Calculated properties

a-SiO2 with 4.1 surface OH sites per nm², band of the bend of OH bonded to Si (the higher in wavenumber of 2 such; one mode per cell) at the reacting site before the step O-SiHCl2* + H2O → O-SiHCl(OH)* + HCl (earlier: SiHCl3 binds at O-H and loses Cl as HCl), 1.5 nm² cell | rev-vdW-DF2 (remark: such values missed their lab check in r2SCAN+rVV10; one small patch, and a learned potential made the glass) | wave number (harmonic) 1141 1/cm
clean Si(001)-2×1, band of the symmetric Si-H stretch of SiH2 bonded to two Ge (one mode per cell) at the reacting site after the step SiH2(g) → SiH2* (at neighbouring atoms of two dimers in one row (bare Ge and bare Ge)), 2.4 nm² cell | rev-vdW-DF2 (remark: the product may have lower forms) | wave number (harmonic) 2074 1/cm
clean β-Si3N4(0001) slab, band of the scissor of CH2 bonded to C and N (mixed with the umbrella of CH3 bonded to N; the lower in wavenumber of 2 such; one mode per cell) at the reacting site after the step Hf(NEtMe)4 → Hf(NEtMe)3* + NEtMe*, 1.5 nm² cell | rev-vdW-DF2 (remark: such values missed their lab check in r2SCAN+rVV10; the product may have lower forms) | wave number (harmonic) 1394 1/cm